Calculated properties

Task: estimate the vdW-DF-cx result for a (001) slab of rocksalt InP (Fm-3m, no. 225) (16.4 Å thick).
Answer: electron work function 4.7 eV
In the lab, InP (zincblende, F-43m) shows a work function of 4.65 eV (5e+15 carriers per cm³, 300 K, n-type, photoemission).

Q: What does PBEsol give for the (10-10) surface of Zr2TaC3 (P-3m1) (8.4 Å film)?
A: The electron work function is 3.6 eV.

Q: What does rev-vdW-DF2 give for a (100) slab of Hf2Ta3 (C2/m, no. 12) (20.7 Å thick)?
A: The electron work function is 3.6 eV.

Q: What does RPBE give for a (110) slab of B1 TaC (11.0 Å thick)?
A: The electron work function is 3.9 eV.
Experimentally, TaC (Fm-3m) has a work function of 3.93 eV (298 K).

Q: What does PW91 give for the (100) surface of VMnC (I-4m2) (3.9 Å film) (remark: doubtful)?
A: The electron work function is 4.3 eV.

Q: What does revPBE give for a (110) slab of MnCoPdNi (Pmm2, no. 25) (8.5 Å thick)?
A: The electron work function is 4.4 eV.

Task: estimate the PBE result for a (001) slab of CoB (Pnma, no. 62) (7.8 Å thick).
Answer: electron work function 4.8 eV

Q: What does PBE give for the (010) surface of TaWMo (Fmm2) (11.5 Å film)?
A: The electron work function is 4.7 eV.

Task: estimate the PBEsol result for the (100) surface of SrFePdGe2 (I-4m2) (8.5 Å film).
Answer: electron work function 3.9 eV

Q: What does PBE give for a (001) slab of VO2(R) (5.7 Å thick)?
A: The electron work function is 4.9 eV.
Experiment gives VO2 (P21/c) a work function of 4.81 eV.

Task: estimate the RPBE result for a (11-20) slab of AlB2-type ZrB2 (4.7 Å thick).
Answer: electron work function 3.6 eV
Measurements on ZrB2 (P6/mmm) find a work function of 3.74 eV (298 K).

Q: What does LDA give for the (001) surface of rock-salt InN (Fm-3m) (9.3 Å film) (remark: doubtful)?
A: The electron work function is 4.6 eV.